Computed values

ordered W0.75Mo0.25Se2 (P-6m2)
functional: Boltzmann equation in r²SCAN+rVV10
Wigner coherence term as a fraction of the total lattice thermal conductivity at 300 K (r2SCAN, Boltzmann transport): 0.16 %
max/min LTC anisotropy at 300 K (DFT-r2SCAN + BTE): 38.45
lattice contribution to the thermal conductivity along the least conducting axis at 300 K, calculated by solving the BTE with the r²SCAN functional: 1.40 W/(m·K)
r2SCAN BTE mode-averaged phonon linewidth normalized by frequency at 300 K: 0.23 %
mean phonon thermal conductivity κph at 300 K calculated using r2SCAN with van der Waals corrections: 36.42 W/(m·K)

Ag3SbSe4 (Pmn21)
functional: G₀W₀@r²SCAN
electron Fermi-surface complexity factor from one-shot GW: 0.9
electron effective mass m* from single-shot GW along the axis of smallest mass: 0.16 m₀
largest principal electron effective mass (G₀W₀): 0.17 m₀
assured electron complexity factor (G0W0): 0.9
assured electron density-of-states effective mass (G0W0): 0.15 m₀

Ag4TeS5 (I4/m), (112) surface
functional: r2SCAN
surface energy σ: 0.39 J m-2

hafnium trisulfide (P2_1/m)
functional: r²SCAN+D4
shear elastic modulus: 26 GPa
modulus of elasticity: 64 GPa

Sb3TeS2 (P-3m1)
functional: r²SCAN+D4
shear elastic modulus: 19 GPa
modulus of elasticity: 48 GPa

ZrLa4ON4 (R-3m), spin polarisation off
functional: r2SCAN
crystal density: 7.18 g cm⁻³
energy of cohesion: 6.26 eV/atom
total DOS at the Fermi energy: 0.269 per eV per atom

Sc5Si2S2 (Cmce)
functional: r2SCAN
largest atom-resolved magnetic moment: 0.26 μB
μ_0M_s: 0.13 T
magnitude of the spin polarization at the Fermi level: 12 %
lowest energy among non-FM spin configurations, referenced to FM: 6 meV per magnetic atom

AlZn2CuSe4 (I-42m)
functional: r²SCAN+rVV10
lattice thermal conductivity along the most conductive direction at 300 K (BTE, r2SCAN): 9.79 W/(m·K)